Computed values

1T-TiS₂ in P3̄m1, I-on-S substitution, site fraction 1/18 / optB88-vdW (remark: doubtful: it includes the strain energy of another functional's geometry) / substitution energy 0.3 eV
PdPtSb2 in P-3m1, Sn substituting for Sb, 1 in 18 / DFT (PBEsol) / substitution energy -0.3 eV
Rh₄CuAl₃ in Pmmm, Pt-on-Rh substitution (next to 8 Al and 6 Rh), site fraction 1/16 / BEEF-vdW (remark: doubtful: it includes the strain energy of another functional's geometry) / substitution energy 0.0 eV
Hf₂ZrN₂ in R3m, O-on-N substitution (site 1 of 2), site fraction 1/14 / r2SCAN+D3(BJ)-ATM (remark: doubtful: it includes the strain energy of another functional's geometry) / substitution energy -1.5 eV
In₄AlAs₄Sb in I4̄m2, Ga-on-Al substitution, site fraction 1/5 / r2SCAN+D3(BJ)-ATM (remark: doubtful: it includes the strain energy of another functional's geometry) / substitution energy 0.4 eV
V₅Pd in C2/m, Cr-on-vanadium substitution (site 2 of 3), site fraction 1/20 / PET-OMat-S (machine-learned potential) / substitution energy 0.3 eV
Pt₃Bi₂Se₂ in I2₁3, Pd-on-Pt substitution, site fraction 1/12 / AM05 (remark: doubtful: it includes the strain energy of another functional's geometry) / substitution energy -0.4 eV
β-Nb₂C, Rh-on-Nb substitution, site fraction 1/18 / HSE06 hybrid DFT / substitution energy 1.0 eV
NbIr₄Al₅ in P4/mmm, Ge-on-Al substitution (site 3 of 3), site fraction 1/20 / r2SCAN meta-GGA / substitution energy 2.7 eV
Mo4Cr3 in Cmmm, W substituting for Mo (14-fold site), 1 in 16 / PET-OMat-S (machine-learned potential) / substitution energy 0.0 eV
W₃Pd₁₃ in Amm2, Hf-on-W substitution (next to 11 Pd and 1 W), site fraction 1/6 / TM (remark: doubtful: it includes the strain energy of another functional's geometry) / substitution energy -2.7 eV
RuAl₂ in I4/mmm, Pd-on-Al substitution, site fraction 1/18 / r2SCAN meta-GGA (remark: doubtful) / substitution energy 0.9 eV